Computed values

Within LAK on r2SCAN geometries, an O atom (bonded to 2 Ga and 1 Zn; 3.21 Å from the defect) (the higher in coupling of 2 such) at an O vacancy holding one H (charge -1; as H on metal; the missing O was bonded to 3 Ga; nearest metals Ga at 1.6 Å, Ga at 1.7 Å, Ga at 2.1 Å, Ga at 3.2 Å and Ga at 3.6 Å) in amorphous ternary oxide containing gallium and zinc in a mole ratio of 5 to 1 (remark: such values missed their lab check; a learned potential made the glass; metals trap two of the electrons; the sign means little, as η is near 1) is found to have a quadrupole coupling C_Q of ¹⁷O of 4.95 MHz.
An O atom (bonded to 3 In and 1 Zn; 3.15 Å from the defect) at an O vacancy (charge +2; the missing O was bonded to 1 In and 2 Zn; nearest metals In at 2.2 Å, Zn at 2.3 Å, Zn at 2.5 Å, In at 3.2 Å and In at 3.7 Å) in amorphous ternary oxide containing indium and zinc in a mole ratio of 5 to 1 was studied in HSE06 on r2SCAN geometries (remark: such values missed their lab check; a learned potential made the glass), where its quadrupole coupling C_Q of ¹⁷O equals 1.72 MHz.
An O atom (bonded to 2 In and 1 Ga at 1.87 to 2.23 Å) in amorphous indium gallium zinc oxide with an atomic ratio of In:Ga:Zn = 1:3:2 (quenched sample no. 8, free of defects) was studied in DFT-r2SCAN (remark: such values missed their lab check; a learned potential made the glass), where its quadrupole coupling C_Q of ¹⁷O equals 5.73 MHz and its field-gradient asymmetry η equals 0.15.
Within HSE06 on r2SCAN geometries, an O atom (bonded to 3 In and 1 Ga; 3.72 Å from the defect) at interstitial H (charge -1; as H on metal; nearest metals In at 1.8 Å, In at 2.2 Å, Zn at 2.8 Å, In at 3.2 Å and Ga at 3.4 Å) in amorphous In-Ga-Zn oxide (In:Ga:Zn = 3:2:1) (remark: such values missed their lab check; a learned potential made the glass; usually not the lowest form at this charge) is found to have a quadrupole coupling C_Q of ¹⁷O of 3.52 MHz.
An O atom (bonded to 1 In, 2 Ga and 1 Zn; 3.80 Å from the defect) at interstitial H (charge -1; as a hydroxyl; nearest metals Ga at 2.5 Å, In at 2.7 Å, Ga at 2.9 Å, In at 2.9 Å and Ga at 3.1 Å) in amorphous indium gallium zinc oxide with an atomic ratio of In:Ga:Zn = 2:3:1 was studied in DFT-r2SCAN (remark: such values missed their lab check; a learned potential made the glass; metals trap two of the electrons, and in HSE06 such forms are almost never as stable as charge +1), where its quadrupole coupling C_Q of ¹⁷O equals 3.10 MHz and its field-gradient asymmetry η equals 0.58.
Within HSE06 on r2SCAN geometries, an O atom (bonded to 1 In, 1 Ga and 2 Zn at 1.85 to 2.30 Å) in amorphous indium gallium zinc oxide with an atomic ratio of In:Ga:Zn = 1:3:6 (quenched sample no. 7, free of defects) (remark: such values missed their lab check; a learned potential made the glass) is found to have a quadrupole coupling C_Q of ¹⁷O of -4.21 MHz.
Within LAK on r2SCAN geometries, an O atom (bonded to 2 In and 2 Ga; 3.91 Å from the defect) at interstitial H (charge -1; as a hydroxyl; nearest metals Ga at 2.4 Å, Ga at 2.5 Å, Ga at 2.7 Å, Ga at 2.8 Å and In at 3.2 Å) in amorphous ternary oxide containing indium and gallium in a mole ratio of 1 to 2 (remark: such values missed their lab check; a learned potential made the glass; it may ionize in a larger cell; metals trap two of the electrons, and in HSE06 such forms are almost never as stable as charge +1) is found to have a quadrupole coupling C_Q of ¹⁷O of 2.44 MHz.
Within HSE06 on r2SCAN geometries, an O atom (bonded to 2 In and 2 Zn at 1.98 to 2.35 Å) in amorphous In-Ga-Zn oxide (In:Ga:Zn = 2:1:3) (defect-free, quenched sample 7) (remark: such values missed their lab check; a learned potential made the glass) is found to have a quadrupole coupling C_Q of ¹⁷O of 2.34 MHz.